amorphous-phase InGaZnO<sub>4</sub>, Zn atom (bonded to 4 O; 2.89 Å from the defect) at an O vacancy holding one H (charge -1; as H on metal; the missing O was bonded to 1 Ga and 2 Zn; nearest metals Zn at 1.9 Å, Ga at 2.0 Å, Zn at 2.1 Å, Ga at 2.6 Å and Zn at 2.9 Å) | r2SCAN (remark: such values missed their lab check; a learned potential made the glass; metals trap two of the electrons, and in HSE06 such forms are almost never as stable as charge +1; includes a lasting rearrangement of the glass) | ⁶⁷Zn C_Q -12.4 MHz | electric field gradient asymmetry parameter 0.30